amorphous In-Zn-O with In:Zn = 2:1, O atom (bonded to 3 In and 1 Zn; 3.46 Å from the defect) at interstitial H (charge +1; as a hydroxyl; nearest metals In at 2.4 Å, In at 2.7 Å, In at 2.8 Å, In at 2.9 Å and In at 3.3 Å) | HSE06 on r²SCAN geometries (remark: such values missed their lab check; a learned potential made the glass) | oxygen-17 quadrupolar coupling C_Q: -1.69 MHz
a-InGaZnO4 (low density, 5.53 g/cc), O atom (bonded to 3 Ga; 2.87 Å from the defect) at an O vacancy (charge +2; the missing O was bonded to 1 In and 2 Ga; nearest metals In at 2.3 Å, Ga at 2.5 Å, Zn at 2.9 Å, Ga at 3.1 Å and Ga at 3.5 Å) | HSE06 on r²SCAN geometries (remark: such values missed their lab check; a learned potential made the glass) | oxygen-17 quadrupolar coupling C_Q: 4.71 MHz
amorphous oxide with a metal composition of In:Ga:Zn = 1:1:4, O atom (bonded to 3 In and 1 Zn at 1.99 to 2.41 Å), defect-free, quenched sample 1 | LAK on r²SCAN geometries (remark: such values missed their lab check; a learned potential made the glass) | oxygen-17 quadrupolar coupling C_Q: -2.18 MHz
amorphous In-Ga-Zn oxide (In:Ga:Zn = 1:4:1), O atom (bonded to 2 In, 1 Ga and 1 Zn; 3.52 Å from the defect) at interstitial H (charge +1; as a hydroxyl; nearest metals In at 2.5 Å, In at 2.7 Å, Ga at 3.0 Å, In at 3.2 Å and In at 3.3 Å) | r2SCAN (remark: such values missed their lab check; a learned potential made the glass) | oxygen-17 quadrupolar coupling C_Q: -3.53 MHz | ηQ: 0.54
amorphous oxide with a metal composition of In:Ga:Zn = 2:1:3, O atom (bonded to 3 In and 1 Zn; 2.81 Å from the defect) at an O vacancy (charge 0; the missing O was bonded to 2 In and 1 Zn; nearest metals Zn at 1.7 Å, In at 1.9 Å, In at 2.1 Å, In at 3.3 Å and Zn at 3.5 Å) | LAK on r²SCAN geometries (remark: such values missed their lab check; a learned potential made the glass; it may ionize in a larger cell) | oxygen-17 quadrupolar coupling C_Q: -0.91 MHz
amorphous In-Ga-O with In:Ga = 1:2, O atom (bonded to 2 In and 2 Ga; 3.66 Å from the defect) at an O vacancy (charge +2; the missing O was bonded to 1 In and 2 Ga; nearest metals Ga at 2.1 Å, In at 2.1 Å, Ga at 2.2 Å, Ga at 2.6 Å and Ga at 3.4 Å) | LAK on r²SCAN geometries (remark: such values missed their lab check; a learned potential made the glass; includes a lasting rearrangement of the glass) | oxygen-17 quadrupolar coupling C_Q: -1.26 MHz
amorphous In-Zn oxide (In:Zn = 1:3), O atom (bonded to 1 In and 4 Zn; to 1 In and 3 Zn without the defect; 3.77 Å from the defect) at an O vacancy holding one H (charge +1; as H on metal; the missing O was bonded to 2 In and 2 Zn; nearest metals In at 2.1 Å, Zn at 2.2 Å, In at 2.5 Å, Zn at 2.7 Å and Zn at 2.7 Å) | HSE06 on r²SCAN geometries (remark: such values missed their lab check; a learned potential made the glass) | oxygen-17 quadrupolar coupling C_Q: 3.75 MHz
amorphous In-Ga-Zn oxide (In:Ga:Zn = 2:3:1), O atom (bonded to 1 In, 1 Ga and 2 Zn; to 1 In, 1 Ga and 1 Zn without the defect; 2.86 Å from the defect) at interstitial H (charge -1; as a hydroxyl; nearest metals Zn at 2.4 Å, In at 2.5 Å, In at 2.5 Å, In at 2.6 Å and In at 2.9 Å) | r2SCAN (remark: such values missed their lab check; a learned potential made the glass; metals trap two of the electrons, and in HSE06 such forms are almost never as stable as charge +1; includes a lasting rearrangement of the glass) | oxygen-17 quadrupolar coupling C_Q: -3.62 MHz | ηQ: 0.54
amorphous In-Ga-Zn oxide (In:Ga:Zn = 1:2:1), O atom (of a hydroxyl; neighbours Zn at 1.94 Å (which has 4 O), Ga at 1.96 Å (5 O), Zn at 2.23 Å (5 O); H at 0.978 Å; 0.98 Å from the defect) at interstitial H (charge +1; as a hydroxyl; nearest metals Ga at 2.3 Å, Zn at 2.4 Å, Ga at 2.5 Å, Zn at 2.7 Å and Ga at 2.9 Å) | HSE06 on r²SCAN geometries (remark: such values missed their lab check; a learned potential made the glass; the sign means little, as η is near 1) | oxygen-17 quadrupolar coupling C_Q: 5.24 MHz | ηQ: 0.99
amorphous In-Ga-O with In:Ga = 1:1, O atom (bonded to 1 In and 2 Ga; 2.83 Å from the defect) at an O vacancy holding one H (charge +1; as H on metal; the missing O was bonded to 1 In and 3 Ga; nearest metals Ga at 1.8 Å, In at 2.0 Å, Ga at 2.5 Å, Ga at 2.7 Å and Ga at 3.0 Å) | r2SCAN (remark: such values missed their lab check; a learned potential made the glass) | oxygen-17 quadrupolar coupling C_Q: 2.88 MHz | ηQ: 0.76
amorphous In-Ga-O with In:Ga = 3:1, O atom (bonded to 3 In at 2.07 to 2.12 Å), defect-free, quenched sample 3 | r2SCAN (remark: such values missed their lab check; a learned potential made the glass) | oxygen-17 quadrupolar coupling C_Q: 4.06 MHz | ηQ: 0.49
amorphous In-Ga-Zn oxide (In:Ga:Zn = 1:3:2), O atom (bonded to 2 Ga and 2 Zn at 1.90 to 2.06 Å), defect-free, quenched sample 1 | HSE06 on r²SCAN geometries (remark: such values missed their lab check; a learned potential made the glass) | oxygen-17 quadrupolar coupling C_Q: 3.42 MHz
amorphous oxide with a metal composition of In:Ga:Zn = 5:1:3, O atom (bonded to 2 In and 2 Zn; 3.25 Å from the defect) at an O vacancy holding one H (charge +1; as H on metal; the missing O was bonded to 1 Ga and 2 Zn; nearest metals Ga at 1.8 Å, Zn at 2.0 Å, Zn at 2.3 Å, Zn at 2.9 Å and Zn at 3.2 Å) | HSE06 on r²SCAN geometries (remark: such values missed their lab check; a learned potential made the glass) | oxygen-17 quadrupolar coupling C_Q: 3.26 MHz
amorphous oxide with a metal composition of In:Ga:Zn = 10:1:1, O atom (bonded to 3 In; to 4 In without the defect; 3.90 Å from the defect) at an O vacancy holding one H (charge -1; as H on metal; the missing O was bonded to 2 In and 1 Ga; nearest metals Ga at 2.0 Å, In at 2.7 Å, In at 3.0 Å, In at 3.1 Å and In at 3.4 Å) | LAK on r²SCAN geometries (remark: such values missed their lab check; a learned potential made the glass; it may ionize in a larger cell; metals trap two of the electrons, and in HSE06 such forms are almost never as stable as charge +1; includes a lasting rearrangement of the glass) | oxygen-17 quadrupolar coupling C_Q: 5.82 MHz
amorphous In-Ga-Zn oxide (In:Ga:Zn = 2:1:1), O atom (bonded to 3 In and 1 Ga; 3.07 Å from the defect) at interstitial H (charge +1; as a hydroxyl; nearest metals Zn at 2.4 Å, Ga at 2.5 Å, In at 2.7 Å, Zn at 2.8 Å and Ga at 3.1 Å) | r2SCAN (remark: such values missed their lab check; a learned potential made the glass) | oxygen-17 quadrupolar coupling C_Q: 3.32 MHz | ηQ: 0.24
amorphous oxide with a metal composition of In:Ga:Zn = 3:1:2, O atom (bonded to 1 In and 2 Ga; 2.85 Å from the defect) at an O vacancy holding two H (charge 0; as two H on metals; the missing O was bonded to 1 In, 1 Ga and 2 Zn; nearest metals Zn at 1.9 Å, Ga at 1.9 Å, Zn at 2.2 Å, In at 2.8 Å and Ga at 3.4 Å) | HSE06 on r²SCAN geometries (remark: such values missed their lab check; a learned potential made the glass) | oxygen-17 quadrupolar coupling C_Q: 6.40 MHz
amorphous In-Zn oxide (In:Zn = 1:2), O atom (bonded to 2 In and 2 Zn at 2.07 to 2.17 Å), defect-free, quenched sample 1 | r2SCAN (remark: such values missed their lab check; a learned potential made the glass) | oxygen-17 quadrupolar coupling C_Q: 1.78 MHz | ηQ: 0.26
amorphous oxide with a metal composition of In:Ga:Zn = 2:2:1, O atom (bonded to 1 Ga and 2 Zn at 1.88 to 2.03 Å), defect-free, quenched sample 1 | r²SCAN with semicore states (remark: such values missed their lab check; a learned potential made the glass) | oxygen-17 quadrupolar coupling C_Q: -3.25 MHz
amorphous In-Ga oxide (In:Ga = 2:1), O atom (bonded to 2 In and 2 Ga at 2.00 to 2.17 Å), defect-free, quenched sample 2 | r2SCAN (remark: such values missed their lab check; a learned potential made the glass) | oxygen-17 quadrupolar coupling C_Q: 2.56 MHz | ηQ: 0.59
amorphous Ga2O3, O atom (bonded to 3 Ga at 1.86 to 2.02 Å), defect-free, quenched sample 4 | LAK on r²SCAN geometries (remark: such values missed their lab check; a learned potential made the glass) | oxygen-17 quadrupolar coupling C_Q: 5.52 MHz
amorphous In-Ga-O with In:Ga = 1:5, O atom (bonded to 4 Ga at 1.89 to 2.10 Å), defect-free, quenched sample 1 | r2SCAN (remark: such values missed their lab check; a learned potential made the glass) | oxygen-17 quadrupolar coupling C_Q: -3.24 MHz | ηQ: 0.49
amorphous oxide with a metal composition of In:Ga:Zn = 4:2:3, O atom (bonded to 1 In and 2 Ga at 1.85 to 2.14 Å), defect-free, quenched sample 6 | LAK on r²SCAN geometries (remark: such values missed their lab check; a learned potential made the glass) | oxygen-17 quadrupolar coupling C_Q: 4.44 MHz
amorphous Ga-Zn-O with Ga:Zn = 1:5, O atom (bonded to 3 Zn; to 4 Zn without the defect; 2.72 Å from the defect) at an O vacancy holding two H (charge +2; as one H on metal and a hydroxyl; the missing O was bonded to 2 Ga and 1 Zn; nearest metals Ga at 1.4 Å, Zn at 1.9 Å, Ga at 2.3 Å, Zn at 3.6 Å and Zn at 3.6 Å) | r2SCAN (remark: such values missed their lab check; a learned potential made the glass; includes a lasting rearrangement of the glass) | oxygen-17 quadrupolar coupling C_Q: 4.94 MHz | ηQ: 0.50
amorphous In-Zn-O with In:Zn = 5:1, O atom (bonded to 4 In at 2.05 to 2.40 Å), defect-free, quenched sample 2 | r2SCAN (remark: such values missed their lab check; a learned potential made the glass) | oxygen-17 quadrupolar coupling C_Q: -2.43 MHz | ηQ: 0.74
amorphous oxide with a metal composition of In:Ga:Zn = 1:3:6, O atom (bonded to 1 In and 3 Zn; 3.13 Å from the defect) at an O vacancy holding two H (charge 0; as two H on metals; the missing O was bonded to 1 In, 1 Ga and 1 Zn; nearest metals Ga at 2.2 Å, Zn at 2.2 Å, In at 2.3 Å, Zn at 3.3 Å and Zn at 3.5 Å) | r2SCAN (remark: such values missed their lab check; a learned potential made the glass) | oxygen-17 quadrupolar coupling C_Q: -2.08 MHz | ηQ: 0.76
amorphous Ga-Zn-O with Ga:Zn = 2:1, O atom (bonded to 2 Ga and 1 Zn; 3.61 Å from the defect) at interstitial H (charge -1; as a hydroxyl; nearest metals Zn at 2.4 Å, Zn at 2.5 Å, Zn at 2.6 Å, Zn at 2.8 Å and Ga at 2.8 Å) | HSE06 on r²SCAN geometries (remark: such values missed their lab check; a learned potential made the glass; metals trap two of the electrons, and in HSE06 such forms are almost never as stable as charge +1; includes a lasting rearrangement of the glass) | oxygen-17 quadrupolar coupling C_Q: 4.39 MHz